Within r2SCAN, NaB<sub>2</sub>PO<sub>6</sub> (space group #4) is found to have a formation energy of -2.42 eV/atom.

SrNiC<sub>2</sub>N<sub>2</sub> (space group #141) was studied in r2SCAN, where its formation energy equals -0.15 eV/atom.

CsAgCl<sub>4</sub> (cesium silver chloride) (space group #15) was studied in r2SCAN+rVV10, where its formation energy equals -1.16 eV/atom.

HClO<sub>3</sub> (space group #1) was studied in r2SCAN+D4, where its formation energy equals -0.11 eV/atom.

Ag2TeO4 (space group Cmmm) was studied in r2SCAN, where its formation energy equals -0.59 eV/atom.

Within r2SCAN+rVV10, BaS·2H2O (space group P4mm) is found to have a formation energy of -1.43 eV/atom.

Within r2SCAN, Cu<sub>2</sub>Ba<sub>3</sub>S<sub>2</sub>F<sub>4</sub> (space group #69) is found to have a formation energy of -2.79 eV/atom.

Co<sub>9</sub>S<sub>8</sub> (cobalt sulfide) (space group #225) (no spin) was studied in r2SCAN+rVV10, where its formation energy equals -0.45 eV/atom. In the lab, Co9S8 (Fm-3m) shows a formation enthalpy of -192 kcal/mol (298 K).

CrVO<sub>5</sub>P (space group #15) was studied in r2SCAN+rVV10, where its formation energy equals -2.49 eV/atom.

Within HSE06, Mn<sub>2</sub>SeS (space group #26) is found to have a formation energy of -1.14 eV/atom.

Within r2SCAN+rVV10, RbNaAu<sub>2</sub>O<sub>4</sub> (rubidium sodium gold oxide) (space group #65) is found to have a formation energy of -0.86 eV/atom.

Ca<sub>3</sub>AsCl<sub>3</sub> (space group #221) was studied in r2SCAN, where its formation energy equals -2.32 eV/atom.

CaGd2O4 (space group Fd-3m) was studied in r2SCAN, where its formation energy equals -3.50 eV/atom.

HfF<sub>4</sub> (hafnium fluoride) (space group #125) was studied in r2SCAN+rVV10, where its formation energy equals -4.03 eV/atom. Experiment gives HfF4 (monoclinic, C2/c) a formation enthalpy of -461.4 kcal/mol (298 K).

CsSmZnTe<sub>3</sub> (cesium samarium zinc telluride) (space group #63) was studied in PBE, where its formation energy equals -1.12 eV/atom.

Ni<sub>4</sub>PdPt intermetallic (space group #12) was studied in r2SCAN, where its formation energy equals -0.03 eV/atom.

Within HSE06+D3, SrBrCl (space group #156) is found to have a formation energy of -2.54 eV/atom.

Ti2ClF5 (space group Amm2) was studied in r2SCAN+rVV10, where its formation energy equals -3.33 eV/atom.

CaV2N2 (space group R-3m) was studied in r2SCAN, where its formation energy equals -1.01 eV/atom.

Within r2SCAN+U, FrFeSn<sub>2</sub>O<sub>6</sub> (francium iron tin oxide) (space group #2) is found to have a formation energy of -1.83 eV/atom.

TlBiTe2 (space group R-3m) was studied in PBE, where its formation energy equals -0.31 eV/atom.

Within r2SCAN, LaFeReO6 (space group C2/c) is found to have a formation energy of -2.27 eV/atom.

PtICl (space group #2) was studied in r2SCAN+rVV10, where its formation energy equals -0.34 eV/atom.

Within HSE06, Sr<sub>2</sub>Sn intermetallic (space group #62) is found to have a formation energy of -0.69 eV/atom.